Calculated properties

compound  space group  system  method  result
strontium calcium arsenide (SrCa2As2)  P-3m1  Lu_Ca center, 1/12 substitution  r2SCAN  unit-cell parameter a 4.786 angstrom; unit-cell parameter c 7.644 angstrom; doped-site bond distance d_avg, averaged over the 4 nearest neighbours 2.803 angstrom; ΔV_atom/V_atom -0.924 %
Ta3CN2  P-6m2  Si_C center, 25% Si substitution  r2SCAN  unit-cell parameter a 2.966 angstrom; unit-cell parameter c 17.90 angstrom; doped-site bond distance d_avg, averaged over the 6 nearest neighbours 2.691 angstrom; ΔV_atom/V_atom 3.319 %
KZrTe2  R3m  Br substituting for Te (site 2 of 2), 1 in 14  r2SCAN  unit-cell parameter a 4.154 angstrom; unit-cell parameter c 25.34 angstrom; ΔV_atom/V_atom -0.336 %
indium copper manganese sulfide (In2CuMnS4)  I-42m  Tl_In center, 1/8 substitution  r2SCAN  unit-cell parameter a 5.787 angstrom; unit-cell parameter c 11.11 angstrom; doped-site bond distance d_avg, averaged over the 4 nearest neighbours 2.914 angstrom; ΔV_atom/V_atom 1.276 %
copper cobalt selenide (Cu3CoSe4)  P-43m  -  PBEsol  unit-cell parameter a 5.441 angstrom; mass per unit volume 5.829 g/cm3; average distance from each atom to its closest neighbor 2.346 angstrom; mean Cu–neighbor distance (4 nearest neighbors) 2.352 angstrom
intermetallic La2Ni2Ga  C2/c  Zn_Ga center, 1/6 substitution  r2SCAN  unit-cell parameter a 9.519 angstrom; b 5.559 angstrom; unit-cell parameter c 8.003 angstrom; doped-site bond distance d_avg, averaged over the 4 nearest neighbours 2.611 angstrom; ΔV_atom/V_atom -0.045 %
nickel oxide (NiO)  R-3m  Mn_Ni center, 1/14 substitution  PBEsol  unit-cell parameter a 2.928 angstrom; unit-cell parameter c 7.134 angstrom; doped-site bond distance d_avg, averaged over the 6 nearest neighbours 2.093 angstrom; ΔV_atom/V_atom 1.030 %
intermetallic Ti2TaZn6  P6/mmm  -  r2SCAN  unit-cell parameter a 7.299 angstrom; unit-cell parameter c 2.912 angstrom